DFT results

Within DFT (PBEsol), Pd_i migration in diamond-cubic Ge (space group No. 227) (path: the lowest for long-range travel, charge 0) (remark: the same calculation in r2SCAN missed its lab check) is found to have a lowest principal value of the saddle's elastic dipole less the ground state's orientation average (positive if it expands the crystal) of -1.8 eV, a middle principal value of the saddle's elastic dipole less the ground state's orientation average (positive if it expands the crystal) of -0.9 eV and a highest principal value of the saddle's elastic dipole less the ground state's orientation average (positive if it expands the crystal) of -0.2 eV.

the gas-phase ligand exchange via proton transfer ScCl3 + (CH3)3CNH2 → Sc((CH3)3CNH)Cl2 + HCl was studied in collision-limit rate theory on ωB97M-V//ωB97X-D3(BJ) (remark: this method missed its lab check on rates; no saddle was found, and the real rate may be far lower; the pair may be trapped as a complex), where its log10 of an upper bound on the rate constant in cm³ molecule⁻¹ s⁻¹ (100 °C, high-pressure limit) equals -22.5, its log10 of an upper bound on the rate constant in cm³ molecule⁻¹ s⁻¹ (200 °C, high-pressure limit) equals -20.0, its log10 of an upper bound on the rate constant in cm³ molecule⁻¹ s⁻¹ (300 °C, high-pressure limit) equals -18.3 and its log10 of an upper bound on the rate constant in cm³ molecule⁻¹ s⁻¹ (400 °C, high-pressure limit) equals -17.2.

An O atom (bonded to 1 In and 2 Ga; 2.54 Å from the defect) at an O vacancy holding one H (charge +1; as H on metal; the missing O was bonded to 1 In and 3 Ga; nearest metals Ga at 2.0 Å, In at 2.3 Å, Ga at 2.4 Å, Ga at 2.9 Å and In at 3.6 Å) in amorphous In-Ga mixed oxide with a molar In-to-Ga ratio of 1:5 was studied in DFT (r2SCAN) (remark: such values missed their lab check; a learned potential made the glass), where its quadrupole coupling C_Q of ¹⁷O equals 4.55 MHz and its field-gradient asymmetry η equals 0.18.

the acid ionization of [ReO3(OH)(H2O)] to [ReO4]⁻ and H⁺ with loss of H2O in aqueous solution was studied in r2SCAN-D4/SMD//B3LYP-D4 with no outer waters and a literature proton hydration energy (remark: the same calculation in ωB97M-V/SMD missed its lab check; the method's mean absolute error on like measurements is 4.0 log units), where its pKa at 25 °C equals -9.4.

An O atom (bonded to 2 In and 1 Zn; to 2 In and 2 Zn without the defect; 1.71 Å from the defect) at an O vacancy holding two H (charge +2; as one H on metal and a hydroxyl; the missing O was bonded to 3 In and 1 Zn; nearest metals In at 2.1 Å, In at 2.1 Å, In at 2.6 Å, Zn at 2.7 Å and In at 3.6 Å) in amorphous multicomponent oxide with In, Ga and Zn cations in a mole ratio of 5:1:3 was studied in DFT (r2SCAN) (remark: not checked against measurements; a learned potential made the glass; includes a lasting rearrangement of the glass; without the cell's charged background, about 0.2 eV higher per unit of positive charge; with the core hole its sign may differ), where its initial-state O 1s binding-energy shift (relative to its element's mean in the defect-free film) equals -0.32 eV and its initial-state O 1s binding-energy shift (relative to the same atom without the defect) equals -0.19 eV.

tetragonal ZrO2 (P42/nmc) whose cation sites are 12.5% Al and 6.25% Si and whose O sites are 3.12% vacant for charge compensation (stress-free, one quasi-random Zr26Al4Si2O62 cell) was studied in DFT (PBEsol) (remark: not checked against measurements), where its mean optical permittivity equals 5.15.

A C atom (bonded to 2 H and 2 C; one of 2 alike) of intact adsorbed 3-hexyne on bare TiN(100) (coverage 0.86 per nm²) was studied in r2SCAN ΔSCF on r2SCAN+rVV10 geometries (remark: not checked against measurements; a bond of the surface opens), where its initial-state part of the C 1s shift (relative to C bonded to 2 H and 2 C in gaseous hexyne, after adding the adsorbate-free surface's work function) equals -0.82 eV.

Within transition-state theory with Eckart tunneling on ωB97M-V//ωB97X-D3(BJ), the gas-phase reaction Si(CH3)3(OCH3) + SiF(OH)(OSiH3)2 → Si(CH3)3(OSiF(OSiH3)2) + CH3OH (second reactant: a molecular model of a silanol beside a fluoride; surface modeled: silica) (remark: not checked against measurements) is found to have a log10 of the reaction probability per collision (100 °C, high-pressure limit) of -20.6, a log10 of the reaction probability per collision (200 °C, high-pressure limit) of -18.0, a log10 of the reaction probability per collision (300 °C, high-pressure limit) of -16.3 and a log10 of the reaction probability per collision (400 °C, high-pressure limit) of -15.1.